Simulation summary

When La3Mg2N4 [R-3m] is calculated with r²SCAN+rVV10, the volume is 16.1 A^3/atom.
When Ge3P5 [Cm] is calculated with HSE06, the volume is 25.8 A^3/atom.
When SrGa2 [P6/mmm] is calculated with r²SCAN, the volume is 25.7 A^3/atom.
When Pt₅Mg₆H₇ [C2/m, monoclinic] is calculated with r²SCAN, the volume is 11.3 A^3/atom.